Calculated properties

formula; symmetry; theory; result
Bi2Sb; P-3m1; r2SCAN+rVV10; "plasma frequency along a 10.67 eV; plasma frequency along b 10.67 eV; plasma frequency along c 10.67 eV; highest plasma frequency of any direction 10.67 eV"
Cs4Pd; Cmcm; r2SCAN+rVV10; "plasma frequency along a 1.81 eV; plasma frequency along b 0.75 eV; plasma frequency along c 2.62 eV; highest plasma frequency of any direction 2.62 eV"
Sb2O3F3; R32; r2SCAN+rVV10; "plasma frequency along a 2.24 eV; plasma frequency along b 2.24 eV; plasma frequency along c 2.51 eV; highest plasma frequency of any direction 2.51 eV"
Ba2CdTaO6; Fm-3m; r2SCAN+rVV10; "plasma frequency along a 3.03 eV; plasma frequency along b 3.03 eV; plasma frequency along c 3.03 eV; highest plasma frequency of any direction 3.03 eV"
Bi4S5; I4/m; r2SCAN+rVV10; "plasma frequency along a 3.82 eV; plasma frequency along b 3.82 eV; plasma frequency along c 6.07 eV; highest plasma frequency of any direction 6.07 eV"
LiSn2S4; Fd-3m; r2SCAN+rVV10; "plasma frequency along a 3.23 eV; plasma frequency along b 3.23 eV; plasma frequency along c 3.23 eV; highest plasma frequency of any direction 3.23 eV"
BiSiSe2; R-3m; r2SCAN+rVV10; "plasma frequency along a 5.24 eV; plasma frequency along b 5.24 eV; plasma frequency along c 4.23 eV; highest plasma frequency of any direction 5.24 eV"
YGe3; Cmcm; r2SCAN+rVV10; "plasma frequency along a 5.82 eV; plasma frequency along b 2.80 eV; plasma frequency along c 6.21 eV; highest plasma frequency of any direction 6.21 eV"
PbBi3; Im-3m; r2SCAN+rVV10; "plasma frequency along a 7.83 eV; plasma frequency along b 7.83 eV; plasma frequency along c 7.83 eV; highest plasma frequency of any direction 7.83 eV"
Ge2SbO6; P-31m; r2SCAN+rVV10; "plasma frequency along a 2.87 eV; plasma frequency along b 2.87 eV; plasma frequency along c 3.63 eV; highest plasma frequency of any direction 3.63 eV"
NaSn2S4; Fd-3m; r2SCAN+rVV10; "plasma frequency along a 2.88 eV; plasma frequency along b 2.88 eV; plasma frequency along c 2.88 eV; highest plasma frequency of any direction 2.88 eV"
In5SbTe4; I4/mmm; r2SCAN+rVV10; "plasma frequency along a 6.46 eV; plasma frequency along b 6.46 eV; plasma frequency along c 4.12 eV; highest plasma frequency of any direction 6.46 eV"
NaZn2Bi2; P-3m1; r2SCAN+rVV10; "plasma frequency along a 4.67 eV; plasma frequency along b 4.67 eV; plasma frequency along c 0.96 eV; highest plasma frequency of any direction 4.67 eV"
CuSb2; Fm-3m; r2SCAN+rVV10; "plasma frequency along a 9.63 eV; plasma frequency along b 9.63 eV; plasma frequency along c 9.63 eV; highest plasma frequency of any direction 9.63 eV"
KBa2SrTi2Ta2O12; R-3m; r2SCAN; "plasma frequency along a 2.12 eV; plasma frequency along b 2.12 eV; plasma frequency along c 0.34 eV"
monoclinic NbTe2; C2/m; r2SCAN+rVV10; "plasma frequency along a 1.19 eV; plasma frequency along b 3.02 eV; plasma frequency along c 1.51 eV; highest plasma frequency of any direction 3.02 eV"
MgHgSn; F-43m; r2SCAN+rVV10; "plasma frequency along a 4.63 eV; plasma frequency along b 4.63 eV; plasma frequency along c 4.63 eV; highest plasma frequency of any direction 4.63 eV"
TlGeO3; Pm-3m; r2SCAN+rVV10; "plasma frequency along a 4.45 eV; plasma frequency along b 4.45 eV; plasma frequency along c 4.45 eV; highest plasma frequency of any direction 4.45 eV"
Ba4Bi2CdZnO12; R-3m; r2SCAN+rVV10; "plasma frequency along a 2.23 eV; plasma frequency along b 2.23 eV; plasma frequency along c 2.06 eV; highest plasma frequency of any direction 2.23 eV"
PbTe3; P4/mmm; r2SCAN+rVV10; "plasma frequency along a 7.27 eV; plasma frequency along b 7.27 eV; plasma frequency along c 7.32 eV; highest plasma frequency of any direction 7.32 eV"
YGe2Si; Cmcm; r2SCAN+rVV10; "plasma frequency along a 5.86 eV; plasma frequency along b 2.87 eV; plasma frequency along c 6.29 eV; highest plasma frequency of any direction 6.29 eV"
ordered In0.8Ga0.2; I4/m; r2SCAN+rVV10; "plasma frequency along a 9.91 eV; plasma frequency along b 9.91 eV; plasma frequency along c 9.74 eV; highest plasma frequency of any direction 9.91 eV"
Cs3BaBi4O12; Im-3m; r2SCAN+rVV10; "plasma frequency along a 2.74 eV; plasma frequency along b 2.74 eV; plasma frequency along c 2.74 eV; highest plasma frequency of any direction 2.74 eV"
Ag3Sn; P6_3/mmc; r2SCAN+rVV10; "plasma frequency along a 6.23 eV; plasma frequency along b 6.23 eV; plasma frequency along c 6.74 eV; highest plasma frequency of any direction 6.74 eV"
LaMgSb2; Pbcm; r2SCAN; "plasma frequency along a 0.29 eV; plasma frequency along b 1.35 eV; plasma frequency along c 5.63 eV; ratio of the highest to the middle plasma frequency in r2SCAN 4.2"
Ag2Hg; Immm; r2SCAN+rVV10; "plasma frequency along a 9.19 eV; plasma frequency along b 8.60 eV; plasma frequency along c 8.80 eV; highest plasma frequency of any direction 9.19 eV"
Bi2O3F; Pn-3m; r2SCAN+rVV10; "plasma frequency along a 1.88 eV; plasma frequency along b 1.88 eV; plasma frequency along c 1.88 eV; highest plasma frequency of any direction 1.88 eV"
GaAl2C; P-3m1; r2SCAN; "plasma frequency along a 7.64 eV; plasma frequency along b 7.64 eV; plasma frequency along c 0.77 eV"
Au2Hg; Immm; r2SCAN+rVV10; "plasma frequency along a 9.15 eV; plasma frequency along b 9.22 eV; plasma frequency along c 9.34 eV; highest plasma frequency of any direction 9.34 eV"
Cs2ThNi6P6; I4/mmm; r2SCAN; "plasma frequency along a 4.93 eV; plasma frequency along b 4.93 eV; plasma frequency along c 0.37 eV; ratio of the middle to the lowest plasma frequency 13.3"
Sr2PbSbO6; P2_1/c; r2SCAN+rVV10; "plasma frequency along a 2.03 eV; plasma frequency along b 2.49 eV; plasma frequency along c 2.19 eV; highest plasma frequency of any direction 2.49 eV"
NaSnS2; Fd-3m; r2SCAN+rVV10; "plasma frequency along a 2.94 eV; plasma frequency along b 2.94 eV; plasma frequency along c 2.94 eV; highest plasma frequency of any direction 2.94 eV"